First-principles data

When Na2PdAgF6 (space group Fm-3m) is calculated with rev-vdW-DF2 (remark: doubtful: it includes the strain energy of another functional's geometry), the heat of formation is -1.79 eV per atom.

When TiMoAl4 (space group Amm2) is calculated with DFT (LDA) (remark: doubtful: it includes the strain energy of another functional's geometry), the heat of formation is -0.30 eV per atom.

When Fe6PtAu (space group P4/mmm) is calculated with optB88-vdW (remark: doubtful: it includes the strain energy of another functional's geometry), the heat of formation is 0.06 eV per atom.

We ran DFT-PBEsol on ScVAs2 (space group R-3m) and found that its heat of formation is -0.80 eV per atom.

We ran DFT (r2SCAN) on InSn3 (space group Fm-3m) and found that its heat of formation is 0.20 eV per atom.

We ran PW91 on Sr2NbZrO6 (space group P4/mmm) and found that its heat of formation is -3.18 eV per atom.

When NbMo3S4Se4 (space group Pm) is calculated with DFT (LDA), the heat of formation is -0.98 eV per atom.

We ran MACE-MPA-0 (machine-learned potential) on ordered ZnS0.5Se0.375Te0.125 (space group P3m1) and found that its heat of formation is -0.71 eV per atom.

When YScGaN3 (space group Imm2) is calculated with DFT-PBE, the heat of formation is -1.16 eV per atom.

We ran rVV10 on Sn4Ge2Se3Te3 (space group P2/m) and found that its heat of formation is -0.29 eV per atom.

We ran DFT-PBE on CoAgInSb (space group Pmn21) and found that its heat of formation is 0.11 eV per atom.

We ran optB88-vdW on Zn7S4Se3 (space group R3m) and found that its heat of formation is -0.85 eV per atom.

We ran MACE-MPA-0 (machine-learned potential) on ZrTaCSi (space group R3m) and found that its heat of formation is -0.57 eV per atom.

We ran DFT-PBEsol on ordered CsAgBr2.5I0.5 (space group Fmm2) (remark: doubtful: it includes the strain energy of another functional's geometry) and found that its heat of formation is -1.03 eV per atom.

When Cs4Rb2Fe2O5 (space group C2/m) is calculated with PBE+U, the heat of formation is -1.44 eV per atom.

We ran PET-OMAD-S (machine-learned potential) on PbGeSTe (space group Pmm2) and found that its heat of formation is -0.23 eV per atom.

When BiNb2AsS4 (space group P-3m1) is calculated with DFT-PBE, the heat of formation is -0.76 eV per atom.

When post-perovskite CaRuO3 is calculated with SevenNet-0 (machine-learned potential), the heat of formation is -1.82 eV per atom.

We ran r2SCAN+SOC on Li3AgAuBr5 (space group Imm2) (remark: doubtful: it includes the strain energy of another functional's geometry) and found that its heat of formation is -1.15 eV per atom.

We ran DFT-PBE on Ga5AlP3Sb3 (space group R3) and found that its heat of formation is -0.21 eV per atom.

We ran MS2 on ordered Mg0.25Cd0.25Zn0.5O (space group Amm2) (remark: doubtful: it includes the strain energy of another functional's geometry) and found that its heat of formation is -1.63 eV per atom.

We ran SevenNet-l3i5+D3(BJ) (machine-learned potential) on GaAl5N6 (space group R3) and found that its heat of formation is -1.39 eV per atom.

When Rb2CrI6O18 (space group P-1) is calculated with PBE+U, the heat of formation is -1.15 eV per atom.

We ran PET-MAD-S 1.6 (machine-learned potential) on NbMoAs4 (space group Cm) and found that its heat of formation is -0.44 eV per atom.